DFT results

Task: estimate the HSE06 result for B on Si's site with added H near the interface of SiO2 on Si(001) (model 3) (3.5 Å into the Si from interface 1) (remark: one site in one model; not checked against measurements).
Answer: binding energy (positive = bound) relative to interstitial H located 8.3 Å into the Si, with the Fermi level at the Si valence band maximum 1.41 eV, binding energy E$_{b}$ vs. H_i located 8.3 Å into the Si (E$_{F}$ at mid-gap of Si, positive = bound) 1.41 eV and hydrogen binding energy relative to its interstitial position 8.3 Å into the silicon (Fermi energy at the conduction-band minimum of Si, positive if favourable) 0.80 eV